Calculated properties

[PBEsol] rhombohedral Sn2SSe in R-3m: E_f = -0.45 eV per atom
[revTPSS] trigonal SnGe2Si5 in P3m1, (0001)-plane biaxial strain: +0.8%: D(E) averaged from about 0.2 eV below to about 0.2 eV above EF = 0.125 states/eV per atom, ΔE vs. the undeformed cell = -0.727 meV/atom, mean in-plane stress (negative in compression) = 1.412 GPa
[r2SCAN] hexagonal MoP in P-6m2, [11-20] axis strained uniaxially by -0.8%: D(E) averaged from about 0.2 eV below to about 0.2 eV above EF = 0.371 states/eV per atom, mean Fermi speed = 6.437 10⁵ m/s
[PET-MAD-S 1.6 (machine-learned potential)] orthorhombic In6P5As in C222: lowest optical phonon frequency at Γ (imaginary shown as negative) = 60.17 cm⁻¹
[CHGNet 0.3.0 (machine-learned potential)] Nb5Ge3 in I4/mcm, -3% biaxial strain in the (110) plane: mean atomic volume = 16.8 Å^3/atom
[PBEsol] monoclinic Pb3ZrTi2O9 in Pm, [010] axis strained uniaxially by -0.5%: lattice parameter a = 5.814 angstrom, b-axis lattice constant = 3.940 angstrom, c-axis lattice parameter = 8.948 angstrom, crystallographic density Dx = 7.979 g/cc, nearest-neighbor distance averaged over all atoms = 2.016 angstrom, shortest Zr–X distance (X in the first shell) = 1.961 angstrom
[PBE0@PBE] tetragonal ZrO2 in P42/nmc (remark: doubtful: the k-points may have missed a band edge, or a crossing of bands): theoretical Eg = 6.81 eV [experiment: band gap = 5.8 eV (tetragonal)]
[LDA] MgCd2S3 in I-4m2: E_f = -0.97 eV per atom
[LAK] VPtS4 in P2/m (remark: doubtful: it includes the strain energy of another functional's geometry): E_f = -0.65 eV per atom
[PBE+D3(BJ)] rhombohedral Ga2TeSe in R3m: compression modulus = 29 GPa
[PET-OMat-S+D3(BJ) (machine-learned potential)] rhombohedral InSe, [11-20] axis strained uniaxially by -1.6%: ΔE vs. the undeformed cell = 1.227 meV/atom, longitudinal stress in uniaxial tension (+) or compression (−) = -0.853 GPa
[PET-OMat-S (machine-learned potential)] AgCuNiSn in Pmm2 (remark: doubtful: it relaxed to a cell whose proportions differ from the given one's by over 8%): mean atomic volume = 15.5 Å^3/atom